low-density amorphous InGaZnO4 (5.24 g/cm³), 24 In atoms, defect-free, melt-quenched sample 6
functional: r2SCAN with semicore states
remark: such values missed their lab check, which had only other elements; a learned potential made the glass
mean size of the quadrupole coupling C_Q of ¹¹⁵In (over all): 236 MHz
mean size of the quadrupole coupling C_Q of ¹¹⁵In (over the 16 bonded to 5 O): 259 MHz
mean size of the quadrupole coupling C_Q of ¹¹⁵In (over the 8 bonded to 6 O): 190 MHz